DFT results

crystal	symmetry	case	method	remark	result
a-In-Zn-O (cation ratio In:Zn = 1:2)	-	O atom (neighbours Zn at 1.88 Å (which has 4 O), Zn at 2.04 Å (4 O), In at 2.24 Å (6 O), In at 2.30 Å (5 O); 2.37 Å from the defect) at interstitial H (charge -1; as H on metal; nearest metals Zn at 1.6 Å, In at 1.8 Å, Zn at 2.4 Å, Zn at 2.9 Å and Zn at 3.1 Å)	LAK ΔSCF on r2SCAN geometries	not checked against measurements; a learned potential made the glass; usually not the lowest form at this charge; without the cell's charged background, about 0.2 eV higher per unit of positive charge	core-level O 1s binding-energy shift (relative to its element's mean in the defect-free film) -0.45 eV
tetragonal strontium titanium oxide	-	Pt_Ti defect, q = -1, S = 1/2, approximately C1 symmetry	PBEsol on HSE06 geometries	some of the distortion may be the host's own	net spin on all the O atoms 0.30 electrons; net spin on all the Pt atoms 0.49 electrons; net spin on all the Sr atoms 0.00 electrons; net spin on all the Ti atoms 0.21 electrons
gas-phase ligand exchange between Hf(CH3O)(CH3)3 and Al(CH3)3 to form Hf(CH3)4 and Al(CH3O)(CH3)2	-	-	collision-limit rate theory on PBE0-D3(BJ)//ωB97X-D3(BJ)	not checked against measurements; no saddle was found, and the real rate may be far lower	log10 of an upper bound on the rate constant in cm³ molecule⁻¹ s⁻¹ (100 °C, high-pressure limit) -17.3; log10 of an upper bound on the rate constant in cm³ molecule⁻¹ s⁻¹ (200 °C, high-pressure limit) -15.6; log10 of an upper bound on the rate constant in cm³ molecule⁻¹ s⁻¹ (300 °C, high-pressure limit) -14.4; log10 of an upper bound on the rate constant in cm³ molecule⁻¹ s⁻¹ (400 °C, high-pressure limit) -13.6
Ru(0001)-(1×1)-H with H in all fcc hollows	-	C atom (in a molecule with no bond to the surface; bonded to 3 H and O; 3.7 Å above the adsorbate-free surface's top heavy atom; one of 3 alike) of intact adsorbed Hf(OMe)4, areal coverage of 0.99 per square nanometer	RPBE ΔSCF on r2SCAN+rVV10 geometries	its lab check passed, but had no case like this; the hole is probably overscreened in this small cell	core-level C 1s binding energy (from the Fermi level, calibrated to one measured line) 285.97 eV
O vacancy near the interface of orthorhombic Hf0.5Zr0.5O2(100) on amorphous Al2O3	-	site with 2 Al, 1 Hf and 1 Zr neighbors in amorphous Al2O3, 0.1 Å away from interface 2	TASK	one site in one model; shallow levels aren't counted; a lower structure may be missing; a broken-symmetry spin state	stable charge with the Fermi level at the VBM of orthorhombic Hf0.5Zr0.5O2 2 e; stable charge with the Fermi level at the CBM of orthorhombic Hf0.5Zr0.5O2 -2 e
ZnF2(110) with one added ZnF2 unit	-	ligand transfer F* + Hhfac → hfac* + HF, which hands hfac to the added Zn atom (originally bonded to 5 F), 1.65 nm² cell	HSE06-D3(BJ)//r2SCAN+rVV10	not checked against measurements	energy of the most strongly bound state found (relative to the separated reactants) -1.80 eV; reaction energy (from the most strongly bound state found to the separated products) 0.97 eV
polar orthorhombic (Pca21) ZrO2 with Zn on 3.12% of the cation sites and compensating vacancies on 1.56% of the O sites	-	(111) film at +2% biaxial strain, one quasi-random Zr31ZnO63 cell, uniform polarization reversal through the tetragonal structure	r2SCAN+rVV10	not checked against measurements	switching barrier 16.0 meV per formula unit; energy of the reversed state relative to the start, with the dopants left in place 5.6 meV per formula unit; spontaneous polarization (half the charge switched along c) 42.6 μC/cm²; spontaneous polarization (normal to the film) 24.3 μC/cm²
adlayer of NH2 on Al/Cu-terminated η2-CuAl(001) (axes b < c < a)	-	supercell area of 1.23 nm²	rev-vdW-DF2	the surface itself rearranges	work function (4.1 per nm²) 3.01 eV; mean Bader charge per adsorbate (4.1 per nm²) -0.87 e; work function (5.7 per nm²) 2.62 eV; mean Bader charge per adsorbate (5.7 per nm²) -0.90 e; work function (8.1 per nm²) 2.69 eV; mean Bader charge per adsorbate (8.1 per nm²) -0.85 e
NbN	P-6m2	F migration by the interstitial mechanism	r2SCAN+rVV10 on rescaled r2SCAN geometries	not checked against measurements	migration barrier for diffusion in three dimensions (without zero-point energy) 4.43 eV; migration barrier for diffusion in three dimensions (with zero-point energy from r2SCAN) 4.38 eV
a-In-Ga-O (cation ratio In:Ga = 2:1)	-	Ga atom (bonded to 5 O; 3.98 Å from the defect) at an O vacancy (charge +2; the missing O was bonded to 4 In; nearest metals In at 2.2 Å, In at 2.3 Å, In at 2.3 Å, In at 2.5 Å and In at 3.6 Å)	r2SCAN	such values missed their lab check; a learned potential made the glass	quadrupole coupling C_Q of ⁷¹Ga 9.5 MHz; field-gradient asymmetry η 0.42
baddeleyite-type hafnium dioxide	-	Nb_Hf defect, minimum-energy configuration at every charge state	HSE06	the supercell may bias an open shell's anisotropy; not checked against measurements	transition level above the valence band top at a hydrostatic volume change of -1.5% (0/-1) 4.584 eV; transition level above the valence band top at a hydrostatic volume change of +1.5% (0/-1) 4.449 eV; transition level above the valence band top at -2% biaxial strain in the (001) plane (0/-1) 4.725 eV; transition level above the valence band top at +2% biaxial strain in the (001) plane (0/-1) 4.331 eV; transition level above the valence band top at -1% strain under uniaxial stress along [100] (0/-1) 4.574 eV; transition level above the valence band top at +1% strain under uniaxial stress along [100] (0/-1) 4.445 eV
Si3N4 on polar GaN surfaces	-	Si atom (bonded to 4 N at 1.70 to 1.80 Å; 1.8 Å from the defect's centre; 2.6 Å into the amorphous Si3N4 from the interface at the Ga face (0001) of GaN) at an N dangling bond (backed by two Si) (charge -1; 3.2 Å into the amorphous Si3N4 from the interface at the Ga face (0001) of GaN) in a stack	HSE06 ΔSCF	atoms' shifts narrowly missed their lab check; one small model of the interface; the defect has rebonded away from its first site; the frozen core made Si's shifts 12% too large in test molecules	core-level Si 2p binding-energy shift (relative to the same atom without the defect) -0.83 eV